Calculated properties

formula  space group  method  result  measured
DyPdSb  P63mc  r2SCAN  Bader partial charge averaged over Dy sites 1.62 e; Bader partial charge averaged over Pd sites -0.89 e; Bader partial charge averaged over Sb sites -0.73 e  -
silica  P212121  r2SCAN  energy above the convex hull 10 meV/atom; cohesive energy 6.46 eV/atom; D_calc 2.22 g cm⁻³  SiO2 (amorphous): density 2.27 g/cm³ (300 K); SiO2 (phase not stated): cohesive energy 1864.9 kJ/mol, or 6.4428 eV per atom (enthalpy of atomisation at 298 K)
GdYO2  P63/mmc  r2SCAN  PDOS(E_F) of gadolinium 5d orbitals per eV per atom of Gd 0.22; PDOS(E_F) of gadolinium 4f orbitals per eV per atom of Gd 0.014; PDOS(E_F) of yttrium 4d orbitals per eV per atom of Y 0.016; PDOS(E_F) of oxygen 2p orbitals per eV per atom of O 0.003  -
YScAg6  C2/m  r2SCAN  PDOS(E_F) of yttrium 4d orbitals per eV per atom of Y 0.94; PDOS(E_F) of scandium 3d orbitals per eV per atom of Sc 1.00; PDOS(E_F) of silver 4d orbitals per eV per atom of Ag 0.045  -